Computed values

Compound	System	Functional	Remark	Distance from the attacked P to the double bond's O [Å]	P···O separation of the attacked centre and the guest molecule's O [Å]	Separation between the incoming molecule's O and the transferred H [Å]	Distance from the double bond's O to the transferred H [Å]
phosphosilicate glass with one P to eight Si (modelled as Si32P4O74)	reaction P=O + H2O → P(OH)-OH of one molecule with one P=O bond, at one 1.45 Å bond picked as typical, with the attacked P bonded to O at 1.45, O at 1.57, O at 1.57 and O at 1.58 Å, and the double bond's O to 1 P, with the molecule beside it, before it reacts	r2SCAN+rVV10	the glass is a bond-switching model	1.46	3.60	0.98	1.84